| Compound | System | Theory | Remark | Work function with the adsorbate [eV] |
|---|---|---|---|---|
| clean (0001) surface of ruthenium | reacted SiH2I2 (split into Si (on Ru), 2 × H (on Ru) and 2 × I (on Ru)), coverage 0.99 per nm² | r²SCAN on r²SCAN+rVV10 geometries | other products may be lower | 4.46 |
| clean (111) surface of iridium | intact adsorbed CoCp2, coverage 0.98 per nm² | r²SCAN on r²SCAN+rVV10 geometries | partly dissociated, with a bond stretched by over 18% | 3.79 |
| clean (111) surface of rhodium | intact adsorbed pyridine, coverage 1.01 per nm² | r²SCAN on r²SCAN+rVV10 geometries | - | 4.39 |
| clean (110) surface of molybdenum | intact adsorbed ZrCp(NMe2)3, coverage 0.89 per nm² | r²SCAN on r²SCAN+rVV10 geometries | - | 3.02 |
| TiN(111), with a full layer of O in the places of the next N, and H on one O in three | intact adsorbed O2, coverage 1.08 per nm² | r²SCAN on r²SCAN+rVV10 geometries | an idealized termination; at best metastable, as a reacted form is lower; a bond of the surface opens | 4.68 |
| bare Cu(111) | intact adsorbed SiH3Cl, coverage 1.14 per nm² | r²SCAN on r²SCAN+rVV10 geometries | at best metastable, as a reacted form is lower | 4.70 |